Simulation summary

[EAM (force field)] Ti2Ag(001) slab (#139), film thickness 6.0 Å: E_surf = 1.64 J m⁻²
[PBE] Cr2AsSb(11-20) slab (#187), film thickness 5.7 Å: E_surf = 1.12 J m⁻²
[PBE] PtNiAl3(11-20) slab (#156), film thickness 6.2 Å: E_surf = 1.49 J m⁻²
[PBE] TiPdGe(10-10) slab (#189), film thickness 9.5 Å (remark: doubtful: it includes the strain energy of another functional's geometry): E_surf = 1.71 J m⁻²